Simulation summary

Q: What does r2SCAN give for ZrW2Si6 (I4/mmm) (no spin)?
A: The volume is 14 Å3/atom.

Q: What does r²SCAN+rVV10 give for YPaO4 (I41/amd)?
A: The volume is 13 Å3/atom.

In the lab, NaIO4 (I41/a) shows a formation enthalpy of -429.3 kJ/mol (298.15 K).
Task: estimate the r2SCAN result for NaIO4 (P21/c).
Answer: heat of formation -0.6 eV atom⁻¹

Q: What does r²SCAN+U give for Ba2CoPtO6 (C2/m)?
A: The volume is 14 Å3/atom.

Task: estimate the r²SCAN+rVV10 result for MnU2O2Te2 (P-4m2).
Answer: maximum local magnetic moment 4.15 Bohr magnetons, magnetic polarization J 0.00 T and energy change from FM to the most stable non-FM ordering -55 meV per magnetic atom

Q: What does PBE give for Sc3Sn (Pm-3m)?
A: The heat of formation is -0.4 eV atom⁻¹.

Task: estimate the PBEsol+DMFT at 600 K with a fixed double counting, paramagnetic result for NaCo8S8 (Fm-3m) (double counting: fixed, kelvin: 600).
Answer: E_g (DMFT, paramagnetic) 0.0 eV, DMFT mass enhancement 1.9, Sommerfeld coefficient γ per formula unit from DMFT 54.9 mJ/(mol K²), largest PM-state long-lived site magnetic moment along one axis calculated with DMFT 0.6 Bohr magnetons and largest DMFT instantaneous on-site magnetic moment (z component) 1.68 Bohr magnetons

Task: estimate the PBEsol+DMFT at 600 K result for FeAu(CN)3 (P21/m) (double counting: following, kelvin: 600).
Answer: magnetic-ion contribution to the states at the poorer edge of the DMFT gap (0 if there is no gap or a wide band sets it) 19 %

Q: What does r2SCAN give for Mn2FeGaN (C2/m)?
A: The maximum local magnetic moment is 2.93 Bohr magnetons, the magnetic polarization J is 0.00 T, the abs((N_↑ − N_↓)/(N_↑ + N_↓)) at E_F is 0.0 % and the energy change from FM to the most stable non-FM ordering is -111 meV per magnetic atom.

Task: estimate the r2SCAN result for Th(AsO4)Cl (C2/c).
Answer: heat of formation -2.5 eV atom⁻¹

Q: What does r2SCAN give for Lu3Co4B14 (Cmmm)?
A: The volumetric mass density is 8.26 g/cm3, the signed distance to the hull of all other phases (positive above) is 52 meV/atom, the cohesive energy is 6.16 eV atom⁻¹ and the DOS(E_F) is 0.27 per eV per atom.

Task: estimate the r2SCAN result for TlCuS (P4/nmm).
Answer: mean sound velocity (Debye average) 1.22 km/s, fastest elastic wave speed in any crystal direction 2.81 km/s, speed of the slowest acoustic mode in its slowest direction 0.93 km/s, longitudinal acoustic impedance of the polycrystalline aggregate 17.5 MRayl and Cahill's glass limit of the phonon thermal conductivity at 300 K 0.32 W/(m K)

Q: What does PBE give for CeCo2Ge2 (I4/mmm)?
A: The net magnetization is 0.1 μ_B/atom.

Q: What does r²SCAN+rVV10 give for Cs2AgBi (Cmcm)?
A: The volume is 41 Å3/atom.

Q: What does r²SCAN+rVV10 give for Tl2HgTe4 (I-42d) (no spin)?
A: The heat of formation is -0.2 eV atom⁻¹.

Q: What does optB86b-vdW give for Tm(OH)3 (P1)?
A: The volume is 9 Å3/atom.